Calculated properties

Crystal, Symmetry, System, Theory, Remark, Result
orthorhombic Mg3HgS4, Pmn21, -, r²SCAN, -, volume 23.5 Å³/atom
triclinic Nb2MoO8, P1, "point defect V_Nb, site at 0.37 0.13 0.26, multiplicity 1, Wyckoff letter a", HSE06, further charges may be stable, transition level above valence band (+1/0) 1.44 eV; transition level below conduction band (+1/0) 1.85 eV; transition level above valence band (0/-1) 1.77 eV; transition level below conduction band (0/-1) 1.52 eV; transition level above valence band (-1/-5) 2.46 eV; transition level below conduction band (-1/-5) 0.84 eV
tetragonal La2MgNi2 (100) surface, P4/mbm, "outermost layer Ni, subsurface La", r²SCAN, -, work function 2.94 eV
FeNF2, C2/m, "(100) surface, ending in N over N and, on the other side, ending in 2 F over 2 Fe", r2SCAN+U+rVV10, -, mean surface energy 0.067 J/m²; cleavage energy 8.3 meV/Å²; mean tensile surface stress averaged over directions 0.0 N/m
BaMnAsF, P4/nmm, "neutral Mn vacancy, Mn-rich", r²SCAN, -, defect formation energy 2.57 eV
MnCrB, I4/mcm, disordered solid solution, r²SCAN, -, mean sizes of spin moments in atomic spheres (Mn) 1.89 μB; mean sizes of spin moments in atomic spheres (Cr) 1.05 μB
BaAg2SnSe4, I222, "Al on Sn's site, in the growth that favours it most", r2SCAN+rVV10 with HSE06 band edges, "Its formation energy is below zero at every Fermi level, so either the crystal takes up this defect in bulk, or a competing phase that would limit it isn't listed", formation energy with Fermi level in mid gap -0.56 eV
hexagonal Fe3Al2Ge, P63/mmc, "neutral point defect V_Fe, Fe-rich limit", r²SCAN, -, defect formation energy 1.31 eV